Computed values

Crystal & Space group & System & Functional & Remark & Work function [eV] \\
\hline
Sn2Mn3 & - & slab model of the (10-11) surface, about 9 Å thick, with Ga for the outermost Sn & r²SCAN & doubtful: the result may owe much to the strain of another method's geometry & 4.3 \\
CuAg3Co2(11-20) slab & P3m1, No. 156 & 4.0 Å film & PBEsol & - & 4.5 \\
Mo2WGe6(010) slab & Immm, No. 71 & 16.4 Å film & LDA & - & 4.6 \\
Sn2CuSr & - & slab model of the (001) surface, about 9 Å thick & PBEsol & - & 4.0 \\
W2Nb(100) slab & Cmmm, No. 65 & 8.0 Å film & r²SCAN & - & 4.1 \\
MnSbTe & P3m1, No. 156 & 2D form, 1 layer & HISS & doubtful: this k-mesh is coarse for a metal & 5.0 \\
Ir2Ti2Mg(100) slab & P4/mbm, No. 127 & 11.1 Å film & BEEF-vdW & - & 4.1 \\
Sc2S(10-10) slab & P6_3/mmc, No. 194 & 11.9 Å film & r²SCAN & - & 2.9 \\
PdPt4Fe5(110) slab & P2/m, No. 10 & 6.9 Å film & HSE06 & - & 4.5 \\
WTa4Se10 & - & Bi substitutional on Ta (Bi(Ta)) (site 4 of 4) in a sheet, 1 in 8 & vdW-DF2 & - & 5.7 \\
Al2Pt & - & slab model of the (311) surface, about 7 Å thick & r²SCAN & - & 4.5 \\
Ga2Au2MgSr(10-10) slab & P-3m1, No. 164 & 11.6 Å film & PBEsol & - & 4.4 \\